Computed values

According to r2SCAN, ordered SrIn2.5Al1.5 (P-4m2) has a field gradient Vzz (Sr) of 1.57 ×10²¹ V/m², a field gradient's asymmetry (Sr) of 0.17, a quadrupole coupling size (Sr) of 11.6 MHz and a highest NQR line (Sr) of 1.92 MHz.
According to r2SCAN, FeNiCu (Imm2) has a field gradient Vzz (Cu) of -0.32 ×10²¹ V/m², a field gradient's asymmetry (Cu) of 0.89, a quadrupole coupling size (Cu) of 1.71 MHz and a highest NQR line (Cu) of 0.962 MHz.
At the r²SCAN+rVV10 level, Ba6P2N (P2_1/c) shows a field gradient Vzz (P) of -1.77 ×10²¹ V/m², a field gradient's asymmetry (P) of 0.95, a field gradient Vzz (N) of 1.19 ×10²¹ V/m², a field gradient's asymmetry (N) of 0.97, a quadrupole coupling size (N) of 0.586 MHz and a highest NQR line (N) of 0.581 MHz.
At the r2SCAN level, ZnTi4PN2 (P-6m2) shows a field gradient Vzz (N) of 0.02 ×10²¹ V/m².
According to r2SCAN, Co2Hf2Si (Cmmm) has a field gradient Vzz (Hf) of -12.0 ×10²¹ V/m², a field gradient's asymmetry (Hf) of 0.70, a quadrupole coupling size (Hf) of 979 MHz, a highest NQR line (Hf) of 199 MHz, a field gradient Vzz (Co) of 8.97 ×10²¹ V/m² and a field gradient's asymmetry (Co) of 0.19.
At the r²SCAN+U+rVV10 level, Mo3SeCl7 (P3m1) shows a field gradient Vzz (Mo) of 1.37 ×10²¹ V/m², a field gradient's asymmetry (Mo) of 0.45, a quadrupole coupling size (Mo) of 0.727 MHz, a highest NQR line (Mo) of 0.210 MHz, a field gradient Vzz (Se) of -7.33 ×10²¹ V/m² and a field gradient's asymmetry (Se) of 0.00.
At the r2SCAN level, Al3GaSr (I4mm) shows a field gradient Vzz (Sr) of 1.85 ×10²¹ V/m², a field gradient's asymmetry (Sr) of 0.00, a quadrupole coupling size (Sr) of 13.6 MHz, a highest NQR line (Sr) of 2.27 MHz, a field gradient Vzz (Ga) of -0.83 ×10²¹ V/m² and a field gradient's asymmetry (Ga) of 0.00.
According to r2SCAN, Rh2NiTe2 (Ibam) has a field gradient Vzz (Ni) of -4.17 ×10²¹ V/m², a field gradient's asymmetry (Ni) of 0.48, a quadrupole coupling size (Ni) of 16.3 MHz, a highest NQR line (Ni) of 8.48 MHz, a field gradient Vzz (Rh) of 4.63 ×10²¹ V/m² and a field gradient's asymmetry (Rh) of 0.47.
According to r2SCAN, In2C3N6 (R-3c) has a field gradient Vzz (N) of -1.88 ×10²¹ V/m², a field gradient's asymmetry (N) of 0.76, a quadrupole coupling size (N) of 0.929 MHz and a highest NQR line (N) of 0.873 MHz.
According to r²SCAN+rVV10, C10H11NO4 (P-1) has a field gradient Vzz (N) of -2.51 ×10²¹ V/m², a field gradient's asymmetry (N) of 0.03, a quadrupole coupling size (N) of 1.24 MHz and a highest NQR line (N) of 0.941 MHz.
According to r2SCAN, BiZr2Hf (I-4) has a field gradient Vzz (Hf) of -16.3 ×10²¹ V/m², a field gradient's asymmetry (Hf) of 0.45, a quadrupole coupling size (Hf) of 1328 MHz, a highest NQR line (Hf) of 279 MHz, a field gradient Vzz (Bi) of 15.2 ×10²¹ V/m² and a field gradient's asymmetry (Bi) of 0.15.
According to r2SCAN, Al3Zn2Ag3 (P-1) has a field gradient Vzz (Zn) of -1.97 ×10²¹ V/m², a field gradient's asymmetry (Zn) of 0.36, a quadrupole coupling size (Zn) of 5.82 MHz and a highest NQR line (Zn) of 1.71 MHz.